- ordered GeTe0.25Se0.75 (space group R3m, #160), N_Se, at the allowed chemical potentials that minimize its formation energy: r2SCAN+rVV10 with HSE06 band edges formation energy at the VBM for charge state 0 2.67 eV, formation energy at the VBM for charge state -1 2.67 eV